Relaxed structures from a DFT study of these cases:
- an O vacancy with added 2 F near the interface of GeO2 on Ge(001)
- an O vacancy near the interface of GeO2 on Ge(001)

They can include metastable forms and reference structures, such as a clean host or a free molecule. Learned potentials proposed many of the starting structures, and made any amorphous part.

A periodic cell (F2Ge124H6O62), relaxed in r2SCAN:
194
Lattice="11.3532 0 0 0 11.3532 0 0.4811 -0.3806 28.5721" pbc="T T T"
O 4.982 4.832 0.092
H 4.34 9.269 0.061
O 5.892 0.383 0.534
O 3.144 2.814 0.814
O 8.564 8.256 0.772
H 11.119 5.416 0.99
Ge 7.218 1.321 1.275
Ge 2.043 7.428 1.294
Ge 9.759 9.479 1.306
Ge 1.945 1.653 1.454
Ge 4.27 4.019 1.496
Ge 10.155 4.356 1.522
Ge 3.853 9.176 1.488
Ge 7.412 7.127 1.577
Ge 0.186 8.383 2.641
Ge 2.945 5.623 2.749
Ge 3.029 11.176 2.708
Ge 8.611 11.189 2.656
Ge 5.901 2.749 2.785
Ge 0.16 2.76 2.761
Ge 5.725 8.353 2.843
Ge 8.692 5.605 2.976
Ge 4.475 1.248 4.149
Ge 10.065 1.263 4.095
Ge 1.505 9.865 4.144
Ge 1.54 4.2 4.196
Ge 10.181 7.037 4.237
Ge 7.179 9.854 4.163
Ge 7.24 4.147 4.273
Ge 4.395 6.903 4.271
Ge 3.01 2.72 5.53
Ge 8.689 2.69 5.589
Ge 2.95 8.414 5.574
Ge 8.664 8.452 5.564
Ge 0.103 11.246 5.589
Ge 5.808 5.523 5.69
Ge 0.172 5.586 5.672
Ge 5.84 11.249 5.652
Ge 1.559 1.324 6.965
Ge 10.082 4.134 7.024
Ge 7.26 7.006 6.996
Ge 4.386 9.816 7.013
Ge 10.054 9.841 7.042
Ge 7.27 1.308 7.051
Ge 4.388 4.098 7.061
Ge 1.586 7.003 7.066
Ge 2.963 -0.098 8.399
Ge 0.162 2.726 8.429
Ge 8.657 5.577 8.414
Ge 5.825 8.398 8.425
Ge 8.663 -0.101 8.486
Ge 5.834 2.708 8.466
Ge 2.995 5.561 8.471
Ge 11.486 8.412 8.452
Ge 4.375 1.296 9.85
Ge 7.249 4.174 9.847
Ge 1.573 9.836 9.846
Ge 10.11 1.319 9.881
Ge 1.563 4.136 9.876
Ge 4.428 6.988 9.88
Ge 10.064 6.976 9.864
Ge 7.227 9.81 9.871
Ge 5.756 -0.149 11.255
Ge 11.531 -0.12 11.288
Ge 2.985 2.718 11.3
Ge 8.694 2.787 11.255
Ge 5.828 5.553 11.296
Ge 11.498 5.566 11.274
Ge 3.001 8.435 11.276
Ge 8.653 8.398 11.296
Ge 7.185 1.347 12.533
Ge 1.602 1.264 12.739
Ge 4.381 4.163 12.728
Ge 10.119 4.164 12.738
Ge 1.569 7.008 12.663
Ge 7.222 6.98 12.719
Ge 10.118 9.809 12.698
Ge 4.369 9.837 12.782
Ge 8.608 -0.039 13.895
Ge 5.793 2.659 14.054
Ge 11.563 2.699 14.126
Ge 2.951 5.62 14.13
Ge 8.695 5.617 14.123
Ge 5.775 8.375 14.16
Ge 11.57 8.39 14.161
Ge 2.965 -0.117 14.292
Ge 7.299 9.866 15.338
Ge 10.04 1.24 15.389
Ge 7.252 4.085 15.362
Ge 1.618 4.141 15.563
Ge 10.146 6.984 15.595
Ge 4.482 1.284 15.661
Ge 4.27 7.056 15.668
Ge 1.565 9.768 15.778
Ge 9.132 8.955 16.638
Ge 8.861 2.887 16.741
Ge 5.702 5.377 16.664
Ge 10.883 10.777 16.754
Ge 5.995 -0.196 16.893
Ge 11.295 5.276 16.929
Ge 3.371 3.088 16.985
O 9.975 4.144 17.235
Ge 2.959 8.405 17.408
O 4.641 4.228 17.509
H 6.892 0.659 17.787
F 6.789 6.189 17.775
O 8.316 8.834 18.222
O 10.85 0.257 18.348
O 8.275 2.309 18.317
H 0.439 5.581 18.324
O 2.618 2.696 18.541
Ge 4.686 9.876 18.502
O 1.962 7.401 18.567
O 3.861 -0.071 19.236
O 10.518 7.526 19.464
F 5.056 6.897 19.559
O 1.055 9.706 19.629
Ge 8.376 3.144 19.841
O 7.018 4.276 19.828
Ge 0.843 7.981 19.806
Ge 9.079 8.528 19.753
O 5.678 9.356 19.884
Ge 11.108 10.852 19.894
O 9.966 3.824 20.041
Ge 2.847 3.187 20.201
O 4.117 4.382 20.399
O 9.681 10.008 20.488
Ge 6.089 7.809 20.641
O 1.395 3.986 20.733
O 7.851 7.765 20.72
Ge 4.054 0.345 20.914
O 11.698 0.705 20.979
Ge 5.74 4.54 20.995
O 8.153 1.982 21.131
O 3.096 1.769 21.188
O 5.727 0.665 21.328
Ge 11.12 3.885 21.35
O 1.197 7.569 21.471
O 6.041 6.149 21.693
O 3.527 10.336 21.882
Ge 6.713 1.869 22.111
O 10.82 5.398 22.129
O 5.974 3.437 22.324
O 5.607 8.352 22.379
O 10.802 2.708 22.592
Ge 11.37 1.063 22.659
Ge 11.717 6.729 22.779
Ge 4.423 9.52 23.128
O 10.191 -0.064 23.23
Ge 6.089 6.811 23.5
O 10.373 7.553 23.582
O 1.42 0.97 23.697
O 7.173 1.413 23.713
O 3.506 2.896 23.73
O 7.735 6.169 23.729
O 4.534 6.005 23.9
O 1.628 6.293 23.915
O 3.243 8.595 23.991
H 3.911 3.689 24.104
O 5.141 10.736 24.132
Ge 3.152 6.926 24.524
Ge 6.676 0.028 24.632
Ge 2.166 2.252 24.629
Ge 9.223 6.652 24.588
O 8.018 10.265 24.601
O 6.031 8.037 24.824
O 1.01 3.528 24.881
Ge 9.617 10.998 24.865
O 10.117 5.253 25.136
O 10.55 9.698 25.534
H 9.578 0.895 25.72
Ge 11.288 4.298 26.003
O 8.671 7.593 25.968
O 2.808 1.523 26.079
O 6.457 0.625 26.26
O 3.089 6.794 26.266
Ge 6.97 7.898 26.286
O 1.723 10.154 26.509
O 10.409 3.003 26.807
Ge 11.543 9.416 26.915
O 11.797 7.698 27.008
Ge 2.635 0.149 27.116
O 6.303 6.494 27.088
O 0.95 5.073 27.211
O 6.714 9.318 27.268
Ge 1.772 6.623 27.445
O 4.185 10.805 27.508
Ge 5.926 10.873 27.496
O 8.102 4.333 27.623
Ge 9.343 3.217 28.198
Ge 6.909 5.421 28.339
O 10.783 9.94 28.407
O 1.737 0.635 28.534
O 8.591 1.639 28.481

A periodic cell (F2Ge124H6O62), relaxed in HSE06:
194
Lattice="11.3532 0 0 0 11.3532 0 0.4811 -0.3806 28.5721" pbc="T T T"
O 4.98 4.865 0.138
H 4.318 9.302 0.089
O 5.915 0.376 0.538
O 8.565 8.279 0.814
O 3.14 2.833 0.862
H 11.132 5.436 1.021
Ge 7.213 1.322 1.301
Ge 2.041 7.435 1.321
Ge 9.761 9.495 1.337
Ge 1.943 1.671 1.483
Ge 4.267 4.036 1.526
Ge 10.161 4.377 1.545
Ge 3.845 9.192 1.522
Ge 7.412 7.144 1.595
Ge 0.183 8.393 2.667
Ge 3.02 11.191 2.74
Ge 8.61 11.201 2.686
Ge 0.157 2.775 2.785
Ge 5.895 2.755 2.805
Ge 2.942 5.638 2.779
Ge 5.724 8.366 2.865
Ge 8.688 5.62 2.996
Ge 10.063 1.277 4.118
Ge 4.469 1.261 4.175
Ge 1.535 4.213 4.22
Ge 1.499 9.875 4.168
Ge 7.175 9.867 4.187
Ge 7.237 4.157 4.29
Ge 4.392 6.918 4.294
Ge 10.177 7.05 4.26
Ge 3.006 2.734 5.551
Ge 8.686 2.704 5.607
Ge 2.947 8.429 5.594
Ge 8.661 8.465 5.584
Ge 0.098 11.259 5.611
Ge 5.805 5.534 5.707
Ge 0.168 5.599 5.693
Ge 5.836 11.262 5.673
Ge 1.555 1.338 6.983
Ge 10.078 4.148 7.043
Ge 7.257 7.019 7.012
Ge 4.382 9.83 7.033
Ge 7.266 1.324 7.069
Ge 4.383 4.112 7.079
Ge 1.582 7.018 7.084
Ge 10.049 9.854 7.062
Ge 2.958 -0.083 8.416
Ge 0.159 2.739 8.445
Ge 8.653 5.592 8.43
Ge 5.823 8.412 8.439
Ge 8.659 -0.086 8.504
Ge 5.83 2.723 8.482
Ge 2.991 5.575 8.486
Ge 11.482 8.426 8.469
Ge 4.371 1.311 9.865
Ge 10.106 1.333 9.896
Ge 1.559 4.15 9.89
Ge 7.244 4.189 9.861
Ge 4.423 7.003 9.892
Ge 10.059 6.991 9.88
Ge 7.223 9.825 9.886
Ge 1.568 9.851 9.86
Ge 5.751 -0.135 11.268
Ge 11.525 -0.106 11.3
Ge 2.981 2.733 11.315
Ge 8.689 2.801 11.266
Ge 5.822 5.569 11.307
Ge 11.493 5.58 11.285
Ge 2.998 8.45 11.285
Ge 8.65 8.415 11.311
Ge 7.181 1.362 12.543
Ge 1.596 1.277 12.749
Ge 4.378 4.179 12.741
Ge 10.114 4.178 12.746
Ge 1.567 7.022 12.669
Ge 7.214 6.997 12.727
Ge 10.115 9.825 12.713
Ge 4.363 9.852 12.792
Ge 8.602 -0.023 13.909
Ge 5.791 2.673 14.062
Ge 11.557 2.713 14.133
Ge 2.945 5.636 14.137
Ge 8.689 5.633 14.124
Ge 5.769 8.392 14.169
Ge 11.572 8.407 14.165
Ge 2.958 -0.105 14.299
Ge 10.033 1.26 15.4
Ge 7.25 4.104 15.369
Ge 7.292 9.883 15.35
Ge 1.61 4.153 15.565
Ge 10.143 7.001 15.587
Ge 4.474 1.298 15.661
Ge 4.261 7.076 15.672
Ge 1.562 9.781 15.785
Ge 9.134 8.971 16.635
Ge 5.688 5.391 16.662
Ge 8.859 2.912 16.753
Ge 10.882 10.793 16.757
Ge 5.986 -0.174 16.904
Ge 11.288 5.296 16.922
Ge 3.36 3.094 16.98
O 9.978 4.163 17.232
Ge 2.959 8.423 17.416
O 4.625 4.238 17.48
H 6.885 0.694 17.786
F 6.748 6.194 17.797
O 8.34 8.828 18.221
O 8.273 2.338 18.325
H 0.445 5.621 18.307
O 10.861 0.25 18.356
O 2.642 2.693 18.543
Ge 4.684 9.894 18.517
O 1.961 7.424 18.569
O 3.858 -0.075 19.27
O 10.521 7.535 19.484
F 5.026 6.927 19.609
O 1.047 9.704 19.639
Ge 0.845 7.985 19.813
Ge 9.082 8.53 19.757
Ge 8.376 3.156 19.854
O 7.028 4.287 19.859
O 5.689 9.363 19.878
Ge 11.111 10.853 19.902
O 9.961 3.833 20.064
Ge 2.858 3.192 20.198
O 4.134 4.373 20.401
O 9.683 10.012 20.478
O 1.394 3.975 20.707
Ge 6.088 7.831 20.657
O 7.845 7.781 20.718
Ge 4.061 0.356 20.938
O 0.358 0.682 20.999
Ge 5.745 4.55 21.012
O 8.145 1.993 21.134
O 3.113 1.785 21.191
O 5.726 0.687 21.346
Ge 11.133 3.888 21.348
O 1.189 7.571 21.474
O 6.045 6.156 21.708
O 3.551 10.353 21.916
Ge 6.718 1.882 22.123
O 10.856 5.389 22.145
O 5.979 3.444 22.33
O 5.605 8.352 22.389
O 10.829 2.702 22.578
Ge 11.399 1.065 22.67
Ge 11.727 6.733 22.787
Ge 4.442 9.526 23.152
O 10.238 -0.06 23.265
Ge 6.094 6.805 23.505
O 10.378 7.534 23.594
O 1.447 1.002 23.705
O 7.172 1.43 23.724
O 7.737 6.168 23.741
O 3.512 2.933 23.776
O 4.54 6.015 23.921
O 1.646 6.317 23.912
O 3.273 8.601 24.021
H 3.911 3.728 24.143
O 5.181 10.73 24.143
Ge 3.161 6.934 24.54
Ge 6.696 0.05 24.649
Ge 9.222 6.646 24.595
O 8.041 10.303 24.616
Ge 2.174 2.275 24.656
O 6.047 8.029 24.822
O 1.002 3.527 24.921
Ge 9.642 11.011 24.887
O 10.114 5.26 25.168
O 10.545 9.713 25.589
H 9.609 0.917 25.73
Ge 11.281 4.305 26.03
O 8.662 7.593 25.962
O 2.803 1.543 26.103
O 6.465 0.627 26.276
O 3.079 6.788 26.277
Ge 6.969 7.898 26.29
O 1.715 10.197 26.532
O 10.401 3.024 26.841
Ge 11.555 9.44 26.954
Ge 2.643 0.174 27.14
O 6.317 6.501 27.103
O 0.477 7.732 27.062
O 0.936 5.096 27.228
O 6.688 9.317 27.257
Ge 1.78 6.627 27.468
O 4.192 10.833 27.52
Ge 5.929 10.878 27.507
O 8.09 4.329 27.676
Ge 9.342 3.227 28.231
Ge 6.905 5.435 28.36
O 10.807 9.95 28.45
O 8.609 1.653 28.538
O 1.756 0.655 28.56
